Calculated properties

1. ZrTi₂Pt₃Si₃ (space group P3m1, No. 156): DFT-HSE06 lattice parameter a 4.189 Å, c 10.30 Å, ρ 9.085 g cm⁻³, average nearest-neighbour interatomic distance 2.528 Å